First-principles data

[r2SCAN+rVV10] Sm-doped, O-deficient tetragonal Hf0.5Zr0.5O2 (P42/nmc) with Sm on 18.8% of cation sites and compensating vacancies on 4.69% of O sites, cell and ions relaxed to zero stress, single Hf13Zr13Sm6O61 SQS cell (remark: the tetragonal cell is distorted, and is tetragonal only on average; nearer to cubic than to tetragonal): effective coordination number of Sm = 7.4, mean bond distance of Sm to its bonded neighbours = 2.382 Å, effective coordination number of Hf = 6.7, mean bond distance of Hf to its bonded neighbours = 2.131 Å, effective coordination number of Zr = 6.7, mean bond distance of Zr to its bonded neighbours = 2.158 Å
[r2SCAN+rVV10] Sm-doped, O-deficient tetragonal Hf0.5Zr0.5O2 (P42/nmc) with Sm on 6.25% of cation sites and compensating vacancies on 1.56% of O sites, cell and ions relaxed to zero stress, single Hf15Zr15Sm2O63 SQS cell (remark: the tetragonal cell is distorted, and is tetragonal only on average): effective coordination number of Sm = 7.8, mean bond distance of Sm to its bonded neighbours = 2.373 Å, effective coordination number of Hf = 6.5, mean bond distance of Hf to its bonded neighbours = 2.126 Å, effective coordination number of Zr = 6.8, mean bond distance of Zr to its bonded neighbours = 2.158 Å